Computed values

wurtzite gallium nitride, Al–F complex (Al_{Ga}–F_{i}), charge +1, Cs symmetry, atom: the defect's F, with 1 N and 1 Al as neighbours
functional: r2SCAN meta-GGA
valence angle ∠(N–F–Al): 150 degrees